Simulation summary

Formula	Space group	Case	Method	Energy relative to the unstrained cell [meV/atom]	Mean in-plane stress, positive in tension [GPa]
MgNb2Ni3	P4/mmm	-0.8% biaxial strain in the (001) plane	PET-OMAD-S (machine-learned potential)	0.896	-1.319
monoclinic Mg4STe3	Cm	-2% biaxial strain parallel to (001)	PBEsol+D3(BJ)	3.315	-0.910